Simulation summary

trigonal Mg$_{3}$S$_{2}$Se (space group P-3m1, no. 164), temperature: 900, bands: hse06, carriers: holes, doping: 19
functional: strained cells' levels (r2SCAN, without spin-orbit coupling)
holes' deformation potential: 3.9 eV

orthorhombic CsCu$_{2}$Se$_{4}$Ta (space group Ama2, no. 40), temperature: 300, mass of: Cs, mass: 39.1
functional: Boltzmann equation in r2SCAN, with Cs's mass set to 39.1
mean lattice thermal conductivity at 300 K by the Boltzmann equation in r2SCAN, with one element's mass changed: 0.80 W/(m K)
lattice thermal conductivity in its best direction at 300 K by the Boltzmann equation in r2SCAN, with one element's mass changed: 1.48 W/(m K)
lattice thermal conductivity in its worst direction at 300 K by the Boltzmann equation in r2SCAN, with one element's mass changed: 0.26 W/(m K)
ratio of the best direction's lattice thermal conductivity to the worst's at 300 K by the Boltzmann equation in r2SCAN, with one element's mass changed: 5.64
mean lattice thermal conductivity with one isotope of each element at 300 K by the Boltzmann equation in r2SCAN, with one element's mass changed: 0.81 W/(m K)
mean width of the phonons, as a share of their frequency, at 300 K by the Boltzmann equation in r2SCAN, with one element's mass changed: 2.99 %